Calculated properties

1. Er₂Y₅Pd₂Te₂ (Imm2): r2SCAN non-4f contribution to the total magnetic moment 0.77 μB per formula unit, non-4f contribution to the magnetisation 0.030 T, percentage spin polarisation at E_F without 4f moments 12
2. Er₃CoGaS₇ (P6₃): r2SCAN non-4f contribution to the total magnetic moment 0.00 μB per formula unit